DFT results

Sc₄RhPd₂Au [R3̄m], neutral antisite Pd on the Au sublattice, 32-atom cell, from the pure elements | HSE06 (remark: doubtful: it includes the strain energy of another functional's geometry) | formation energy E_f -0.38 eV
dimagnesium silicide (Mg₂Si) [P4/nmm], neutral vacancy on the Si sublattice, 24-atom cell, Mg-rich | HSE06 (remark: doubtful: it includes the strain energy of another functional's geometry) | formation energy E_f 0.76 eV
MgPb₃S₄ [C2/m], neutral Mg self-interstitial, 48-atom cell, from the pure elements | PET-OMat-S (machine-learned potential) | formation energy E_f 0.41 eV
Zr₄AgZn [P4/mmm], neutral antisite Zn on the Ag sublattice, 24-atom cell, from the pure elements | GGA-PBEsol | formation energy E_f -0.01 eV
Ti₂AlC [R3̄m], neutral antisite Al on the Ti sublattice, 28-atom cell, from the pure elements | PET-OMAD-S (machine-learned potential) | formation energy E_f 1.66 eV
Ti₂AlO [P6₃/mmc], neutral vacancy on the Ti sublattice, 32-atom cell, from the pure elements | rSCAN (remark: doubtful: it includes the strain energy of another functional's geometry) | formation energy E_f 2.09 eV
Mg₂Rh₃In [Cmmm], neutral antisite Mg on the Rh sublattice (next to 4 In and 4 Mg), 54-atom cell, from the pure elements | OFR2 (remark: doubtful: it includes the strain energy of another functional's geometry) | formation energy E_f 0.28 eV
Pt₂CuGa [P4/mmm], neutral antisite Cu on the Pt sublattice, 32-atom cell, from the pure elements | r2SCAN+SOC (remark: doubtful: it includes the strain energy of another functional's geometry) | formation energy E_f 0.63 eV
Hf₂TiSe₂Te₄, neutral vacancy on the Hf sublattice in a sheet, 27-atom cell, from the pure elements | PET-MAD-S 1.6 (machine-learned potential) | formation energy E_f 5.39 eV
K₂TiWN₄ [I4̄], neutral interstitial Cu, 40-atom cell, from the pure elements | GGA-PBEsol | formation energy E_f 2.42 eV
Ti2Pt2GeSi [R3m], neutral Ge vacancy (site 2 of 2), 48-atom cell, from the pure elements | r2SCAN+D3(BJ)-ATM (remark: doubtful: it includes the strain energy of another functional's geometry) | formation energy E_f 4.26 eV
MgNi [P6₃/mmc], neutral interstitial C, 36-atom cell, Ni-rich | MACE-MPA-0 (machine-learned potential) | formation energy E_f 1.03 eV
In2SiO5 [P-1], neutral O vacancy (site 9 of 10), 32-atom cell, from the pure elements | r²SCAN | formation energy E_f 5.46 eV
LaFeAl₁₁ [P1̄], neutral vacancy on the Al sublattice (next to 8 Al and 2 Fe), 26-atom cell, from the pure elements | r2SCAN+SOC (remark: doubtful: it includes the strain energy of another functional's geometry) | formation energy E_f 0.77 eV
Sc5BiSe4 [Immm], neutral Sc vacancy (site 2 of 3), 30-atom cell, from the pure elements | r²SCAN | formation energy E_f 0.67 eV
Hf₂PdH₂ [I4/mmm], neutral vacancy on the Pd sublattice, 25-atom cell, from the pure elements | GGA-PBEsol | formation energy E_f 2.49 eV
Sc₃Ir₃Ge₂Si [P31m], neutral vacancy on the Ir sublattice, 27-atom cell, from the pure elements | rMS-RPBEl (remark: doubtful: it includes the strain energy of another functional's geometry) | formation energy E_f 2.76 eV
Tl₂MnSnTe₄ [I4̄2m], neutral vacancy on the Sn sublattice, 32-atom cell, from the pure elements | r2SCAN+rVV10 (remark: not the ground state) | formation energy E_f 3.02 eV
MgPb₇Se₈ [P1̄], neutral antisite Pb on the Se sublattice (site 3 of 4), 32-atom cell, from the pure elements | r²SCAN | formation energy E_f 3.31 eV
Cd₂SnS₂Se [P3m1], neutral vacancy on the Sn sublattice, 24-atom cell, from the pure elements | HSE06 (remark: doubtful: it includes the strain energy of another functional's geometry) | formation energy E_f 1.26 eV
Zr₃Pd₂In [P4/mmm], neutral vacancy on the Pd sublattice, 24-atom cell, from the pure elements | r2SCAN+SOC (remark: doubtful: it includes the strain energy of another functional's geometry) | formation energy E_f 2.30 eV
Zr₂AgIn [P4/mmm], neutral vacancy on the Zr sublattice, 32-atom cell, from the pure elements | r²SCAN | formation energy E_f 1.76 eV
ZrPt6Zn5 [C2/m], neutral Zr-on-Pt antisite (next to 4 Pt, 7 Zn and 1 Zr), 36-atom cell, from the pure elements | AM05 (remark: doubtful: it includes the strain energy of another functional's geometry) | formation energy E_f 0.86 eV
ordered Sn₁.₅Ge₀.₅SiN₄ [R3m], neutral vacancy on the N sublattice (next to 1 Ge), 28-atom cell, from the pure elements | PBEsol+D3(BJ) (remark: doubtful: it includes the strain energy of another functional's geometry) | formation energy E_f 2.05 eV
Sc₃Si₅ [P1], neutral vacancy on the Sc sublattice (8-fold site), 32-atom cell, Si-rich | MACE-MPA-0 (machine-learned potential) | formation energy E_f 1.55 eV
Sr₂CdTeO₆ [C2/m], neutral interstitial Li, 30-atom cell, from the pure elements | MACE-MPA-0+D3(BJ) (machine-learned potential) | formation energy E_f -0.55 eV
EuBi₂O₄Br [P4/mmm], neutral vacancy on the Bi sublattice, 32-atom cell, from the pure elements | MACE-MPA-0 (machine-learned potential) | formation energy E_f 5.28 eV
Cs₃MnI₅ [I4/mcm], neutral I self-interstitial, 36-atom cell, from the pure elements | HSE06 (remark: doubtful: it includes the strain energy of another functional's geometry) | formation energy E_f 0.89 eV
CaH12O6Cl2 [P321], neutral O vacancy (4-fold site), 42-atom cell, from the pure elements | optB86b-vdW (remark: doubtful: it includes the strain energy of another functional's geometry) | formation energy E_f 3.47 eV
AcCoOsO₆ [P312], neutral vacancy on the O sublattice, 27-atom cell, from the pure elements | r2SCAN+rVV10 (remark: doubtful: it includes the strain energy of another functional's geometry) | formation energy E_f 3.55 eV
BeCd₄SSe₄ [R3m], neutral vacancy on the Se sublattice (site 3 of 4), 40-atom cell, from the pure elements | LDA (remark: doubtful: it includes the strain energy of another functional's geometry) | formation energy E_f 3.08 eV
In₃PAs₂ [Cm], neutral vacancy on the In sublattice (site 5 of 6), 36-atom cell, from the pure elements | PET-OMat-S (machine-learned potential) | formation energy E_f 3.23 eV